Simulation summary

benzene adsorbed on bare NiSi(010), in the setting Pnma, whose b is the shortest axis, coverage 0.89 per nm², intact by vdW-DF2 (remark: the thin slab distorts; the surface is metastable, as it has a lower form) -> shortest bond length between an C atom of the adsorbate and an Si atom of the surface 2.00 angstrom
CH3NCH2 adsorbed on Si-terminated tetragonal MoSi2(112) precovered with 1.6 N(CH3)2 per nm², A = 1.24 nm² by rev-vdW-DF2 -> closest C(ads)–Si(surf) contact 1.94 angstrom, closest N(ads)–Si(surf) contact 1.76 angstrom, longest C-H bond length in the adsorbate 1.11 angstrom, longest C-N bond length in the adsorbate 1.47 angstrom
CH$_3$NCH$_2$ adsorbed on Si-terminated C54 TiSi$_2$(111) with 8.8 × 10¹⁴ atoms/cm² of predeposited Si, A = 1.36 nm² by rev-vdW-DF2 -> closest C(ads)–Si(surf) contact 1.94 angstrom, closest N(ads)–Si(surf) contact 1.91 angstrom, C–H bond distance in the adsorbate 1.10 angstrom, longest C-N bond length in the adsorbate 1.51 angstrom